Computed values

HSE06 run on CuGe4La2Ni [C2], Si incorporated on the Ge sublattice (site 2 of 4), 1 in 16 finished: ΔE_sub = 0.08 eV
PBEsol+DMFT run on Al5Ni2Pt2Rh [P4/mmm] finished: max. long-lived d moment (PM state) = 0.036 μ_B, max. instantaneous d moment = 1.103 μ_B, m*/m_band = 1.081
PBEsol run on CoPSe [P2_1/c], (100) face, 16.6 Å film finished: CBM depth below vacuum = 4.76 eV
r2SCAN run on As4Ga4HgS [R3m], (11-20) face, 8.0 Å film finished: E_surf = 0.58 J/m²
r2SCAN+D3(BJ)-ATM run on C3Mg2 [C2/m], Ca incorporated on the Mg sublattice, 1 in 24 finished: ΔE_sub = -0.66 eV
r2SCAN run on CrB-type BTa, (100) face, 4.9 Å film finished: average nearest-neighbor distance = 2.073 Å, film thickness (nucleus to nucleus) = 3.130 Å, min. internuclear distance = 1.791 Å
r2SCAN+D3(BJ) run on MoS2Se2W [Pmc2_1], ultrathin sheet, 2 layers finished: hole conductivity effective mass (directional harmonic mean) = 1.160 m₀
r2SCAN run on Sr2Pt3AuSi4 [P-4m2], neutral Au vacancy, 40-atom cell finished: average DOS within approximately ±0.4 eV of the Fermi level = 0.418 states/eV per atom
PBE0 run on inverse Heusler AlCoMn2 [F-43m], Hf incorporated on the Al sublattice, 1 in 8 (remark: doubtful: the moment doesn't fit the electron count, so bands are partly filled on this k-mesh) finished: theoretical HOMO-LUMO gap = 0.000 eV, total spin moment per cell = 16.5 μ_B, maximum site-projected spin moment = 3.775 μ_B
r2SCAN run on Al4As4GaSb [I-4m2], (100) face, 8.2 Å film finished: E_surf = 0.75 J/m²
MACE-MPA-0 (machine-learned potential) run on Co2Ga2IrMn2Ni [P-4m2], Fe incorporated on the Co sublattice (site 1 of 2), 1 in 8 finished: ΔE_sub = 0.27 eV
PET-OMAD-S (machine-learned potential) run on Ir2VZn [P4/mmm], (110) face, 3.9 Å film finished: E_surf = 2.68 J/m²